Simulation summary

compound  symmetry  case  theory  remark  result
loss of H⁺ from [Mn(H3SiO4)(H2O)5]⁺ to give [Mn(H3SiO4)(OH)(H2O)4] in water  -  ligand, in any protonation state: silicate  LC-ωPBE-D3(BJ)/SMD//B3LYP-D4 with no outer waters and a literature proton hydration energy  the same calculation in ωB97M-V/SMD missed its lab check; the method's mean absolute error on like measurements is 4.1 log units  pKa (25 °C) 12.3
a-InGaZnO4 cooled at a rate of 270 × 10¹² K/s  -  O atom (neighbours Ga at 1.89 Å (which has 4 O), Ga at 1.97 Å (4 O), In at 2.16 Å (4 O); 2.27 Å from the defect) at an O vacancy (charge +2; the missing O was bonded to 2 In and 1 Ga; nearest metals Ga at 2.1 Å, In at 2.4 Å, In at 2.8 Å, Ga at 3.5 Å and In at 3.8 Å), 1 eV broadening, energy scale calibrated to ZnO's measured peak  r2SCAN with a full core hole  such values missed their lab check; a learned potential made the glass; includes a lasting rearrangement of the glass  rising-edge energy at 0.25 Mb in the O K-edge absorption spectrum 531.96 eV; O K-edge absorption centroid position in the 528–548 eV window 538.65 eV; photon energy of the 1st of 3 absorption maxima at the oxygen K edge 534.5 eV; O K-edge photoabsorption peak location (no. 2 of 3) 540.6 eV; O K-edge XAS peak energy E_peak (3rd of 3) 544.0 eV
beta-Si3N4  P6_3/m, No. 176  Pd at the Si position, charge -3, spin 1/2, about C1 symmetry, nucleus: N with 3 Si at 1.72 to 1.77 Å, 3.14 Å from the atom with the most spin  DD-PBE0 on HSE06 geometries  -  isotropic ¹⁴N hfcc 4.79 MHz; ¹⁴N anisotropic hyperfine constant b (A∥ = a + 2b) 1.02 MHz; ¹⁴N quadrupole coupling constant e²qQ/h -2.24 MHz; Voronoi spin population of the atom 0.023 electrons
the aqueous cleavage of the Ge-O bond of GeH3-OH by acid hydrolysis with H3O⁺  -  3 further explicit waters, etchant at 1 mol/L, associative path  LC-ωPBE-D3(BJ)/SMD//B3LYP-D4  this method missed its lab check  G(reactant complex) − G(separated reactants) at 25 °C 22.3 kJ mol⁻¹; Gibbs free energy of the first transition state (Ge-O bond formation and H transfer) relative to the separated reactants at 25 °C 33.6 kJ mol⁻¹; ΔG of the adduct intermediate with respect to the separate reactants at 25 °C 29.8 kJ mol⁻¹; ΔG‡ of the second TS (Ge–O scission with H transfer, 25 °C) measured from the separated reactants 36.2 kJ mol⁻¹; Gibbs energy ΔG of the post-reactive complex relative to the reactants at infinite separation (25 °C) 22.6 kJ mol⁻¹
α-cristobalite SiO2(101) surface with 4.9 single silanol groups/nm²  -  reaction O-BCl2* + H2 → O-BHCl* + HCl (co-reactant's ligand exchange; following O-H* + BCl3 → O-BCl2* + HCl; the grafted B is bonded to one O of the surface), 1.63 nm² cell  r2SCAN+rVV10  this method missed its lab check on barriers  intrinsic activation energy (adsorbed state to transition state) 1.59 eV; transition state energy ETS referenced to the non-interacting reactants 1.51 eV; activation barrier for the reverse reaction, starting from the adsorbed products 1.26 eV; largest energy rise from any state to any later state along the reaction coordinate, including product desorption 1.59 eV
O2 on an unpassivated rutile GeO2(110) surface  -  coverage 0.93 per nm², intact  ωB97M-V//r2SCAN+rVV10  not checked against measurements; depends on the slab's thickness  ΔE_ads (negative means binding) -0.28 eV
antiparallel bilayer of GaSe-type AlSe on ZrS2 in AbC CbbC stacking  -  sites lettered from the bottom, anions in capitals, strained to a common lattice  LDA  not checked against measurements  energy relative to AbC AccA stacking 59.12 meV per unit cell; interlayer distance between facing atomic planes 3.523 angstrom; Δφ (electrostatic potential in vacuum, above minus below) 272.9 mV
gas-phase dissociation Co(CO)2(NO)(SMe2)⁺ → Co(CO)(NO)(SMe2) + CO⁺  -  -  ωB97M-V//ωB97X-D3(BJ)  not checked against measurements; spin-contaminated  ΔE of dissociation at 0 K 8.60 eV
clean GaN(10-10)  -  band of the Ga-N stretch of N bonded to two C and Ga (mixed with the antisymmetric Ga-N stretch of N bonded to three Ga and Si; one mode per cell) at the reacting site after the step SiMe3(NMe2) → SiMe3* + NMe2*, 1.0 nm² cell  r2SCAN+rVV10  the product may have lower forms  harmonic vibrational frequency 549 cm^-1; harmonic frequency with H replaced by D 495 cm^-1
Si(100)-(2×1), with one H on each dimer atom  -  C atom (in C6H14O3V; bonded to 3 H and C; one of 4 alike) of the adsorbed product of the step Si-H* + VO(OiPr)3 → Si-VO(OiPr)2* + iPrOH, coverage 0.85 per nm²  PBEsol ΔSCF on r2SCAN+rVV10 geometries  its lab check passed, but had no case like this; the product may have lower forms  C 1s binding energy (referenced to the vacuum level of the adsorbate-free surface, calibrated to one measured line) 289.76 eV
Ta diffusion along the (11-22)[1-100] symmetric tilt grain boundary in hcp Ru  -  -  GGA-PBEsol  the same calculation in r2SCAN missed its lab check  E(substitutional Ta) − E(most stable Ta state there) 0.00 eV; energy of the Ta_Ru–V_Ru pair relative to the most stable Ta state there 2.27 eV
AlMe2(OiPr) adsorbed on bare θ-TaN(0001), ending in Ta  -  coverage 1.12 per nm², reacted: split into AlC5H12O (on Ta) and H (on Ta), 1 C-H bond opened  vdW-DF2  the same calculation in r2SCAN+rVV10 missed its lab check; counts from the monomer, though the vapour can be largely dimers; the surface is metastable, as it has a lower form; other products may be lower  E_ads for reactive adsorption from the gas phase (negative if exothermic) -3.46 eV